DFT results

GGA-PBEsol predicts that the W5Ta (100) surface (C2/m, monoclinic) (4.8 Å film) has a density of states within about 0.2 eV of the Fermi level of 1.577 states/eV per atom.

GGA-PBEsol predicts that Sn3IrLa3Ge2 (P-62m, hexagonal) has a density of states within about 0.2 eV of the Fermi level of 0.552 states/eV per atom.